formula; symmetry; system; method; remark; result; observed
C49 hafnium disilicide; Cmcm; -; GGA-PBEsol; -; DOS within ~0.2 eV of EF 0.225 states/eV per atom; -
Hf2ZrNb2N5; I4mm; -; WC; -; DOS within ~0.2 eV of EF 0.351 states/eV per atom; -
C15 LaNi2; -; -4.5% biaxial strain in the (001) plane; r²SCAN; -; "DOS within ~0.2 eV of EF 0.548 states/eV per atom; strain energy Es 29.15 meV atom⁻¹; average in-plane stress (σxx + σyy)/2 (tensile > 0) -6.960 GPa"; -
InGa3Sb3As; P3m1; -; LDA; -; DOS within ~0.2 eV of EF 0.063 states/eV per atom; -
TiHfSiGe; Pmm2; on the lattice of TiTaSiGe; LDA; -; DOS within ~0.2 eV of EF 0.586 states/eV per atom; -
LiZnSb; P4/nmm; +1.5% biaxial strain in the (100) plane; LAK; doubtful; DOS within ~0.2 eV of EF 0.038 states/eV per atom; -
Ti2Nb2CN3; Pmmm; +1% uniaxial strain along [010], other dimensions held; GGA-PBEsol; -; "DOS within ~0.2 eV of EF 0.402 states/eV per atom; strain energy Es 1.974 meV atom⁻¹; applied uniaxial stress (σ > 0 for tension) 6.550 GPa"; -
AgGaSSe; -; two-dimensional structure; LDA; -; DOS within ~0.2 eV of EF 0.655 states/eV per atom; -
iron platinum; Pm-3m; -; AM05; not the ground state; "DOS within ~0.2 eV of EF 1.493 states/eV per atom; mean carrier speed at the Fermi energy 3.010 10⁵ m/s; spin polarization near the Fermi level -82.13 %; maximum atom-resolved spin moment 2.987 μB"; FePt (chemically ordered): ordered moment 2.8 μB (for Fe, neutron diffraction)
SiSn; Fm-3m; -; GGA-PBEsol; -; "DOS within ~0.2 eV of EF 0.518 states/eV per atom; mean carrier speed at the Fermi energy 12.90 10⁵ m/s; Voigt–Reuss–Hill shear modulus 23.36 GPa; VRH-averaged elastic modulus E 63.49 GPa; ΔE (vs. Pmm2 phase) 118.4 meV atom⁻¹; νH 0.359"; -
ZrVSiGe; Pmm2; at 5 GPa; GGA-PBE; -; DOS within ~0.2 eV of EF 0.530 states/eV per atom; -
CoNi3Si4; Pm; +3% uniaxial strain along [010]; LDA; -; DOS within ~0.2 eV of EF 0.295 states/eV per atom; -
TiTaAl2; Pmmm; -; r²SCAN; -; "DOS within ~0.2 eV of EF 0.543 states/eV per atom; mean carrier speed at the Fermi energy 4.651 10⁵ m/s"; -
Co5Cu; P-62m; +2.4% uniaxial strain along [1-100]; WC; -; "DOS within ~0.2 eV of EF 0.754 states/eV per atom; spin polarization near the Fermi level -58.40 %; maximum atom-resolved spin moment 1.650 μB"; -
zirconium mononitride; P6_3/mmc; +1.6% biaxial strain in the (0001) plane; optB88-vdW; -; "DOS within ~0.2 eV of EF 0.272 states/eV per atom; strain energy Es 11.00 meV atom⁻¹; average in-plane stress (σxx + σyy)/2 (tensile > 0) 8.905 GPa"; -
HfNb3N4; P-6m2; -; rVV10; -; DOS within ~0.2 eV of EF 0.193 states/eV per atom; -
B31 nickel monosilicide; -; +2% biaxial strain in the (001) plane; GGA-PBEsol; -; "DOS within ~0.2 eV of EF 0.262 states/eV per atom; strain energy Es 9.422 meV atom⁻¹; average in-plane stress (σxx + σyy)/2 (tensile > 0) 5.659 GPa"; -
Pt3PdGe4; Pm; +2% uniaxial strain along [010]; RPBE; -; DOS within ~0.2 eV of EF 0.265 states/eV per atom; -
Ru3Ga4; C2/m; +0.5% biaxial strain in the (100) plane; r²SCAN; -; DOS within ~0.2 eV of EF 0.701 states/eV per atom; -
V4C3N; Pm-3m; -; GGA-PBEsol; -; DOS within ~0.2 eV of EF 0.577 states/eV per atom; -
TiW2NbSi4; Pmm2; +2% uniaxial strain along [010], other dimensions held; r²SCAN; -; "DOS within ~0.2 eV of EF 0.443 states/eV per atom; strain energy Es 6.289 meV atom⁻¹; applied uniaxial stress (σ > 0 for tension) 6.810 GPa"; -
Ti4CrN5; R-3m; at 12 GPa; r²SCAN; -; "DOS within ~0.2 eV of EF 0.376 states/eV per atom; spin polarization near the Fermi level -9.61 %; maximum atom-resolved spin moment 2.488 μB"; -
zinc silicon nitride; P-6m2; -; LDA; -; "DOS within ~0.2 eV of EF 0.266 states/eV per atom; mean carrier speed at the Fermi energy 5.455 10⁵ m/s"; -
BaCuSb; P63/mmc; at 1 GPa; BLYP; -; DOS within ~0.2 eV of EF 0.108 states/eV per atom; -